Calculated properties

According to r²SCAN, an interstitial H defect in the near-interface region of a SiO$_{2}$/4H-SiC(1$\bar{1}$00) stack (depth of 5.6 Å in amorphous SiO$_{2}$ from interface 2, 1 O neighbor(s) in charge state +1, 1 O neighbor(s) in charge state -1) (remark: one site in one model; a metastable level in HSE06; the H stays a proton, with its electrons on the stack's own atoms; the same calculation in HSE06 missed its lab check) has a position of the +1/0 charge transition level relative to the valence-band maximum of 4H-SiC of 2.24 eV.